First-principles data

When CaIn4Te3 (I4/mcm) is calculated with HSE06 hybrid DFT, the calculated E_gap is 0.00 eV. We ran r2SCAN meta-GGA on FeSi-type OsSi and found that its calculated E_gap is 0.61 eV. When it is measured, the band gap is 0.34 eV (cubic). We ran TASK on Se8S (C2, #5) and found that its calculated E_gap is 1.55 eV. We ran HSE06 hybrid DFT on GaGe2SbTe6 (R3, #146) and found that its calculated E_gap is 0.73 eV. When Pd2S3 (Pmmn, #59) is calculated with HSE06 hybrid DFT, the calculated E_gap is 0.82 eV. When Ir2Pt3P10 (Pc, #7) is calculated with HSE06 hybrid DFT, the calculated E_gap is 1.21 eV. We ran r2SCAN meta-GGA on MgHf3B8 (Pmmm, #47) and found that its calculated E_gap is 0.00 eV. When LaInO3 (R-3, #148) is calculated with HSE06 hybrid DFT, the calculated E_gap is 4.48 eV. We ran HSE06 hybrid DFT on TlYS2 (P6_3/mmc, #194) and found that its calculated E_gap is 2.07 eV. We ran G0W0 with spin-orbit coupling on NH4AlGeO4 (Pna2_1, #33) and found that its calculated E_gap is 7.41 eV. When GdFeCoNi3 (Amm2) is calculated with r2SCAN meta-GGA, the calculated E_gap is 0.00 eV. We ran DD-r²SCANH with spin-orbit coupling on LiBa3CeMgCd4As7 (R3m, #160) and found that its calculated E_gap is 0.83 eV.